Computed values

| compound | space group | case | method | remark | defect formation energy at mid-gap [eV] |
|---|---|---|---|---|---|
| Ag2 Ge1 S2 Te1 | Imm2 | Te-on-Ge antisite defect, growth conditions most conducive to defect formation | r2SCAN+rVV10 with HSE06 band edges | - | 1.41 |
| HP2-SiS2 | P21/c | Si interstitial, growth conditions most conducive to defect formation | r2SCAN with HSE06 band edges | - | 3.03 |
| Ba1 Pd1 S2 | Cmcm | Ba interstitial, growth conditions most conducive to defect formation | r2SCAN+rVV10 with HSE06 band edges | further charges may be stable | 2.50 |
| monoclinic Ba2MgSi2O7 | - | F on the O site, 8f (0.11, 0.13, 0.13), growth conditions giving the lowest defect formation energy | r2SCAN with HSE06 band edges | - | 0.01 |